* asymmetric (0 0 -1)/(0 2 -3) GB (θ = 42°) in TiSi with the FeB structure: r2SCAN (remark: not checked against measurements) grain-boundary energy γGB 1.57 J/m^2
* gas-phase release of a singly charged fluorine cation from TiF3⁺ to form TiF2: ωB97M-V//ωB97X-D3(BJ) (remark: not checked against measurements) energy of dissociation at 0 K 14.25 eV
* the gas-phase reaction SiCl(CH3)3 + SiH3OSiOSiH3 → Si(CH3)3(SiCl(OSiH3)2), second reactant: a molecular model of a twofold Si, which is a silylene; surface modeled: silica: transition-state theory with Eckart tunneling on PBE0-D3(BJ)//ωB97X-D3(BJ) (remark: not checked against measurements) log10 of the high-pressure-limit rate constant (cm³ molecule⁻¹ s⁻¹) at 100 °C -22.1, log10 of the high-pressure-limit rate constant (cm³ molecule⁻¹ s⁻¹) at 200 °C -20.7, log10 of the high-pressure-limit rate constant (cm³ molecule⁻¹ s⁻¹) at 300 °C -19.8, log10 of the high-pressure-limit rate constant (cm³ molecule⁻¹ s⁻¹) at 400 °C -19.2
* monoclinic Hf0.5Zr0.5O2 of space group P21/c doped with Al (12.5% of cation sites) and Ce (6.25% of cation sites), compensated by vacancies on 3.12% of O sites, fully relaxed, single Hf13Zr13Al4Ce2O62 SQS: PBEsol direction-averaged clamped-strain static permittivity 20.4, ε_min^S (static, smallest principal value) 17.4, intermediate principal value of the clamped static dielectric tensor 20.4, highest principal static relative permittivity at constant strain 23.3
* gaseous AlMe(OH2)⁻, doublet, in loosely held pieces, anion of: aqua(methyl)aluminium: ωB97X-D3(BJ) (remark: more diffuse functions might bind the anion more; the ion is at best metastable) q_Hirshfeld(Al) -0.44 e, Hirshfeld spin population on the Al atom 0.86
* reaction 2 Ru(dmbd)(CO)3(g) + 3 SiH3CH3(g) → Ru2Si3(s) + 15/2 C2H2(g) + 6 CO(g) + 23/2 H2(g), dmbd: 2,3-dimethylbutadiene: ωB97M(2) with measured sublimation enthalpies and rev-vdW-DF2's formation energy of the solid (remark: the same calculation in ωB97M-V missed its lab check) ΔH_298K for the reaction 20.29 eV
* interstitial O in amorphous In-Ga-Zn-O with an In:Ga:Zn atomic ratio of 4:1:1, at a site where it rests at charge 0 as a peroxide ion, with O bonded to Zn at 2.08 Å, In at 2.16 Å, and O bonded to In at 2.18 Å, In at 2.31 Å, Zn at 2.36 Å: DD-PBE0 (remark: a learned potential made the glass; not checked against measurements, and a related check on crystals missed; one site in one model) E_CBM - E(2-/0) 0.81 eV, E(2-/0) - E_VBM 2.15 eV
* ZB Al0.75Sc0.25N containing 8.33% lutetium (cation basis), fully relaxed, single Al32Sc12Lu4N48 SQS: LDA (remark: not checked against measurements) ΔE vs. wurtzite (B4) 115.4 meV per formula unit
* a free-standing (10-10) film of 6 cation layers cut from wurtzite (P63mc) ZnO, 2×1 cell, with 2 HCl taken up on each face per 34 Å² cell: r2SCAN on r2SCAN+rVV10 geometries (remark: not checked against measurements; sensitive to the arrangement of H) abs(E_vac(top face) − E_vac(bottom face)) 0.00 eV
* the aqueous cleavage of the Si-N bond of Si(OH)3-N(SiH3)2 (a cluster model of silicon nitride) by water (helped by NH3), 3 further explicit waters, etchant at 1 mol/L, associative path: LC-ωPBE-D3(BJ)/SMD//B3LYP-D4 (remark: this method missed its lab check; the change with temperature is unreliable; ωB97M-V's Si-N barriers are far below those from measured etch rates) per-bond log10 TST rate (rate in s⁻¹) for 1 M etchant at T = 80 °C 0.5
* polar orthorhombic (Pca21) HfO2 with Ni on 9.38% of the cation sites and compensating vacancies on 4.69% of the O sites, stress-free, one quasi-random Hf29Ni3O61 cell: HSE06 (remark: not checked against measurements) mean electronic dielectric constant 4.34
* amorphous SiO2 with 4.1 Si-CH3 groups/nm², Si atom (in a molecule with no bond to the surface; bonded to 3 O and C) of intact adsorbed Si(nPr)(OMe)3, surface coverage 0.69 nm⁻²: HSE06 ΔSCF on r2SCAN+rVV10 geometries (remark: not checked against measurements; one small patch, and a learned potential made the glass) core-level Si 2p3/2 binding-energy shift (relative to Si bonded to 3 O and C in gaseous Si(nPr)(OMe)3) -0.70 eV
* the reaction Al(C2H5)I2* → Al(C2H5)I* + I* on Al/Sc-terminated Al3Sc(111): optB88-vdW//rev-vdW-DF2 (remark: the same calculation in rev-vdW-DF2 missed its lab check) activation energy from the adsorbed reactant 0.13 eV, ETS relative to the gas-phase reactant -2.25 eV
* gaseous SbH2(NHMe), name: dihydrido(methylamido)antimony: ωB97X-D3(BJ) q_Hirshfeld(Sb) 0.28 e, minimum q_Hirshfeld among terminal H ligands of the central Sb atom -0.07 e, highest Hirshfeld charge on a terminal H atom bonded to the central Sb -0.06 e, Hirshfeld charge on the methylamido ligand -0.15 e
* Ru(PhEt)(chd) adsorbed on Ru(10-15), PhEt: ethylbenzene, chd: 1,3-cyclohexadiene: r2SCAN+rVV10//rev-vdW-DF2 (remark: the same calculation in rev-vdW-DF2 missed its lab check on binding energies; a bond is so stretched that an adsorbate may be little more than its pieces; some starts fell apart, so it may be short-lived) adsorption free energy in the harmonic approximation at 200 °C and 10 Pa -4.84 eV, adsorption free energy in the harmonic approximation at 300 °C and 10 Pa -4.54 eV, adsorption free energy in the harmonic approximation at 400 °C and 10 Pa -4.23 eV
* polar o-HfO2 co-doped on the cation sublattice with Y (6.25%) and Ta (6.25%), film orientation (001), biaxial strain -2%, alloy model: one Hf28Y2Ta2O64 SQS, domain state: single, tensor axes: 1 = long axis, 3 = P direction from the fluorite reference: r2SCAN+rVV10 clamped-ion e33 0.66 C/m2, internal-strain term of e33 -1.50 C/m2, clamped-ion elastic modulus C33 468 GPa
* RuCpEt(CO)2 adsorbed on bare Mo(110), molecular adsorption, coverage 0.89 nm⁻²: rev-vdW-DF2 (remark: the same calculation in r2SCAN+rVV10 missed its lab check) adsorption energy, negative when adsorption is favourable -3.88 eV
* bare Cu(111) surface, ordered monolayer of the phosphonic acid C12H27O3P (R-PO(OH)2 → RPO3H* + ½ H2, R = dodecyl): BEEF-vdW on rev-vdW-DF2 geometries (remark: not checked against measurements; a small difference, which magnifies errors) incremental reaction energy per added molecule (3.64 → 4.55 nm⁻², negative if exothermic) -1.3 eV, incremental reaction energy per added molecule (4.55 → 5.21 nm⁻², negative if exothermic) -0.9 eV
* a free-standing (001) film of 10 cation layers cut from brookite (Pbca) TiO2, indexed on a 9.2 × 5.4 × 5.1 Å cell, bare: r2SCAN+rVV10 (remark: not checked against measurements) interlayer separation Δz between cation planes 1 and 2 (plane 1 at the surface, two-face average) 2.795 angstrom, interlayer separation Δz between cation planes 2 and 3 (plane 1 at the surface, two-face average) 2.551 angstrom, interlayer separation Δz between cation planes 3 and 4 (plane 1 at the surface, two-face average) 2.559 angstrom, interlayer separation Δz between cation planes 4 and 5 (plane 1 at the surface, two-face average) 2.556 angstrom, interlayer separation Δz between cation planes 5 and 6 (plane 1 at the surface, two-face average) 2.563 angstrom
* WSi2 (I4/mmm), unsupported (110) film with a thickness of 0.45 nm, made, d = 2 ML, current parallel to [1-10], T = 300 K: RPBE on rescaled r2SCAN geometries (remark: not checked against measurements) ballistic conductance per unit width at E − EF = -0.2 eV 3.78 G₀/nm, ballistic conductance per unit width at E − EF = -0.1 eV 2.85 G₀/nm, ballistic conductance per unit width at E − EF = +0.1 eV 5.19 G₀/nm, ballistic conductance per unit width at E − EF = +0.2 eV 4.54 G₀/nm
* Mo(CO)6 adsorbed on the β-Si3N4(0001) surface bearing 6.0 F and 6.0 NH groups per nm², molecular adsorption, coverage 0.67 nm⁻²: r2SCAN+rVV10 adsorbate net charge from Bader analysis 0.01 e, vacuum level shift ΔE_vac due to adsorption -0.10 eV
* BN (F-43m), C on B's site, charge +1, atom: N with 1 C at 1.51 Å and 3 B at 1.60 Å, 1.5 Å from the defect: HSE06 ΔSCF on r2SCAN geometries (remark: such values missed their lab check) N 1s binding energy shift with respect to the pristine bulk 1.80 eV
* a-HfO2 on a-Al2O3, Hf atom (bonded to 5 O at 2.02 to 2.46 Å and 1 Hf at 3.43 Å; 1.7 Å from the defect's centre; 4.4 Å into the amorphous HfO2 from the interface) at an O vacancy (charge 0; 3.1 Å into the amorphous HfO2 from the interface) in a stack: HSE06 (remark: one small model of the interface) Hf IAO charge (ground state) 1.20 e
* Au (Fm-3m), unsupported (100) film with a thickness of 3.1 nm, made, decomposed using atomic-sphere projections, conduction along [011] at 300 K, film of 15 atomic planes: r2SCAN relative contribution of atomic layer 1 from the top to the ballistic conductance 6.2 %, relative contribution of atomic layer 2 from the top to the ballistic conductance 6.3 %, relative contribution of atomic layer 3 from the top to the ballistic conductance 6.8 %, relative contribution of atomic layer 4 from the top to the ballistic conductance 6.8 %, relative contribution of atomic layer 5 from the top to the ballistic conductance 6.8 %, relative contribution of atomic layer 6 from the top to the ballistic conductance 6.8 %